Within MACE-MPA-0+D3(BJ) (machine-learned potential), gallium niobate in I-4 is found to have a bulk modulus K of 11 GPa. Within r²SCAN, wurtzite BAs in P63mc is found to have a highest Gamma-point phonon wavenumber of the calculated cell of 729.3 cm⁻¹. Within LAK, SrCaN4 in C2 (+2% uniaxial deformation along [010]) is found to have a DOS within ~0.2 eV of EF of 0.442 states/eV per atom. HfTiTaSn in P4mm was studied in r²SCAN, where its phonon resistivity ρph perpendicular to c at T = 300 K equals 31.89 μΩ·cm, its c-axis resistivity due to electron-phonon scattering at 300 K equals 35.40 μΩ·cm, its λe-ph equals 0.406 and its electron mean free path (EMFP) at 300 K equals 4.787 nm. body-centered cubic molybdenum (under biaxial strain of -1.6% in the (110) plane) was studied in LDA, where its DOS within ~0.2 eV of EF equals 0.600 states/eV per atom, its average vF equals 8.347 10⁵ m/s, its elastic strain energy equals 12.73 meV/atom and its direction-averaged in-plane stress σip (positive for tension) equals -8.528 GPa. double perovskite NaLa2TaO6 (under biaxial strain of -0.8% in the (010) plane) was studied in GGA-PBEsol, where its volume equals 13.6 Å^3/atom. ZrInSi2 in P4/mmm (lattice parameters set to ZrInAl2 values) was studied in GGA-PBEsol, where its ρλ along the c-axis equals 8.915 10⁻¹⁶ Ω m². Within r²SCAN, Sc2AgCu in Cmcm is found to have an intrinsic resistivity at 300 K of 26.5 μΩ·cm.